DFT results

According to PW6B95-D3(BJ)//ωB97X-D3(BJ), SnCl2(g) + CH3CH(CH3)OH(g) → Sn(CH3CH(CH3)O)Cl(g) + HCl(g) has a H(products) − H(reactants) at 298 K of 50.7 kJ mol⁻¹.